Simulation summary

Task: estimate the HSE06 result for the (10-10) surface of Sc3Pt2Ag3 in P-62m (12.5 Å film).
Answer: near-Fermi-level density of states (DOS, window half-width ≈ 0.2 eV) 0.479 states/eV per atom

Q: What does PBEsol give for Y₅Pd₄In in P4/mmm?
A: The near-Fermi-level density of states (DOS, window half-width ≈ 0.2 eV) is 0.623 states/eV per atom.

Q: What does LDA give for FeSb₂ in Pnnm (remark: doubtful: the average over energy may be far from the value at the Fermi level itself, and can even change the other way)?
A: The near-Fermi-level density of states (DOS, window half-width ≈ 0.2 eV) is 0.524 states/eV per atom.

Q: What does HSE06 give for RuNiCuAl₂(100) surface in I4mm (7.4 Å slab)?
A: The near-Fermi-level density of states (DOS, window half-width ≈ 0.2 eV) is 0.359 states/eV per atom.

Q: What does PBEsol give for RhAl₃(0001) surface in P6₃/mmc (15.5 Å slab)?
A: The near-Fermi-level density of states (DOS, window half-width ≈ 0.2 eV) is 0.481 states/eV per atom.

Q: What does HSE06 give for the (101) surface of ScPd5Zn4 in P4/mmm (9.3 Å film) (remark: doubtful)?
A: The near-Fermi-level density of states (DOS, window half-width ≈ 0.2 eV) is 0.285 states/eV per atom.

Q: What does PBEsol give for SrRuZnP in P4/nmm?
A: The near-Fermi-level density of states (DOS, window half-width ≈ 0.2 eV) is 0.457 states/eV per atom.

Q: What does HSE06 give for TaNbIn(100) surface in I4mm (8.7 Å slab)?
A: The near-Fermi-level density of states (DOS, window half-width ≈ 0.2 eV) is 0.793 states/eV per atom.

Q: What does r²SCAN give for IrRhZnAl(110) surface in F4̄3m (8.4 Å slab) (remark: doubtful)?
A: The near-Fermi-level density of states (DOS, window half-width ≈ 0.2 eV) is 0.488 states/eV per atom.

Task: estimate the vdW-DF-cx result for CaPd₂GaGe(100) surface in P4/nmm (4.2 Å slab).
Answer: near-Fermi-level density of states (DOS, window half-width ≈ 0.2 eV) 0.553 states/eV per atom

Q: What does HSE06 give for YNbSi(100) surface in I4/mmm (7.9 Å slab)?
A: The near-Fermi-level density of states (DOS, window half-width ≈ 0.2 eV) is 0.922 states/eV per atom.

Q: What does LDA give for a (110) slab of ZnAl₃ (film thickness ~8 Å, {100}-oriented with respect to the parent cubic axes)?
A: The near-Fermi-level density of states (DOS, window half-width ≈ 0.2 eV) is 0.445 states/eV per atom.

Task: estimate the HSE06 result for Mo₂RuNi in I4/mmm.
Answer: near-Fermi-level density of states (DOS, window half-width ≈ 0.2 eV) 0.409 states/eV per atom and mean Fermi velocity ⟨vF⟩ 8.202 10⁵ m/s

Q: What does r²SCAN give for Fe₅Si(112̄0) surface in P3̄m1 (7.9 Å slab)?
A: The near-Fermi-level density of states (DOS, window half-width ≈ 0.2 eV) is 0.652 states/eV per atom, the spin polarization near the Fermi level is -40.17 % and the maximum site-projected spin moment is 2.804 Bohr magnetons.

Q: What does r2SCAN+rVV10 give for Mo₂CoB₂(100) surface in Immm (7.9 Å slab) (remark: doubtful: the cells may differ in a second way, such as a distortion that only some of them made, so their differences needn't come from the stated change)?
A: The near-Fermi-level density of states (DOS, window half-width ≈ 0.2 eV) is 0.668 states/eV per atom.

Q: What does mBEEF give for Mg₃Zr₄(0001) surface in P6₃/m (12.4 Å slab)?
A: The near-Fermi-level density of states (DOS, window half-width ≈ 0.2 eV) is 1.024 states/eV per atom.

Task: estimate the LDA result for MgAuIn in F-43m.
Answer: near-Fermi-level density of states (DOS, window half-width ≈ 0.2 eV) 0.389 states/eV per atom and mean Fermi velocity ⟨vF⟩ 10.86 10⁵ m/s

Task: estimate the WC result for BaLa₂O₂(101) surface in I4/mmm (8.1 Å slab).
Answer: near-Fermi-level density of states (DOS, window half-width ≈ 0.2 eV) 0.995 states/eV per atom

Task: estimate the r²SCAN result for Ta3V in Fm-3m.
Answer: near-Fermi-level density of states (DOS, window half-width ≈ 0.2 eV) 1.459 states/eV per atom and mean Fermi velocity ⟨vF⟩ 4.769 10⁵ m/s

Q: What does PBEsol give for BaAu₂BiSb(100) surface in P4/nmm (7.4 Å slab)?
A: The near-Fermi-level density of states (DOS, window half-width ≈ 0.2 eV) is 0.398 states/eV per atom.

Q: What does HISS give for Hf2Au3 in I4/mmm?
A: The near-Fermi-level density of states (DOS, window half-width ≈ 0.2 eV) is 0.372 states/eV per atom.

Q: What does WC give for BaCuZn₂(112̄0) surface in R3̄m (8.5 Å slab)?
A: The near-Fermi-level density of states (DOS, window half-width ≈ 0.2 eV) is 0.728 states/eV per atom.

Q: What does BLYP give for Ir₃Se₂Te₄ in C2/m?
A: The near-Fermi-level density of states (DOS, window half-width ≈ 0.2 eV) is 0.193 states/eV per atom.

Q: What does r²SCAN give for YScSb(100) surface in P4/nmm (8.6 Å slab)?
A: The near-Fermi-level density of states (DOS, window half-width ≈ 0.2 eV) is 1.136 states/eV per atom.

Q: What does HSE06 give for BaAg₃In(100) surface in I4mm (7.5 Å slab)?
A: The near-Fermi-level density of states (DOS, window half-width ≈ 0.2 eV) is 0.539 states/eV per atom.

Q: What does HSE06 give for the (010) surface of TiCoSi in P21/m (5.5 Å film)?
A: The near-Fermi-level density of states (DOS, window half-width ≈ 0.2 eV) is 0.525 states/eV per atom.

Q: What does HSE06 give for LaZnNiGe₂(100) surface in I4̄m2 (6.2 Å slab) (remark: doubtful)?
A: The near-Fermi-level density of states (DOS, window half-width ≈ 0.2 eV) is 0.340 states/eV per atom.

Q: What does HSE06 give for Hf₄O(110) surface in Fdd2 (14.9 Å slab)?
A: The near-Fermi-level density of states (DOS, window half-width ≈ 0.2 eV) is 0.482 states/eV per atom.

Q: What does WC give for NbCu₂(101̄0) surface in P6/mmm (11.0 Å slab)?
A: The near-Fermi-level density of states (DOS, window half-width ≈ 0.2 eV) is 0.707 states/eV per atom.

Task: estimate the vdW-DF3-opt2 result for CsNaHgF6 in P312.
Answer: near-Fermi-level density of states (DOS, window half-width ≈ 0.2 eV) 1.200 states/eV per atom

Task: estimate the r²SCAN result for Ag₂CrO₂(101̄0) surface in P3̄m1 (10.1 Å slab).
Answer: near-Fermi-level density of states (DOS, window half-width ≈ 0.2 eV) 0.250 states/eV per atom, spin polarization near the Fermi level 68.32 % and maximum site-projected spin moment 2.523 Bohr magnetons

Q: What does r²SCAN give for SrAuP(100) surface in I4₁md (6.4 Å slab) (remark: doubtful)?
A: The near-Fermi-level density of states (DOS, window half-width ≈ 0.2 eV) is 0.373 states/eV per atom.